A vacancy–hydrogen defect pair (v(N)–H(i)) in β-Si3N4 (S = 1/2 center of charge -1 and roughly C1 symmetry, on the N site coordinated by 3 Si at 1.74 Å on average) was studied in PBEsol on HSE06 geometries (remark: this charge is never the stable one), where its total spin population on the H atoms equals 0.08 electrons, its total spin population on the N atoms equals 0.28 electrons and its total spin population on the Si atoms equals 0.63 electrons.

A vacancy–hydrogen defect pair (v(Si)–H(i)) in alpha-quartz SiO2 (spin-1/2 center with charge 0 and roughly C1 symmetry) was studied in PBEsol on HSE06 geometries, where its total spin population on the H atoms equals 0.00 electrons, its total spin population on the O atoms equals 0.99 electrons and its total spin population on the Si atoms equals 0.01 electrons.

Within PBEsol on HSE06 geometries, a lanthanum–hydrogen defect pair (La(Hf)–H(i)) in baddeleyite-type HfO2 (spin-1/2 center with charge -1 and roughly C1 symmetry) (remark: this charge is never the stable one) is found to have a total spin population on the H atoms of 0.01 electrons, a total spin population on the Hf atoms of 0.62 electrons, a total spin population on the La atoms of 0.01 electrons and a total spin population on the O atoms of 0.36 electrons.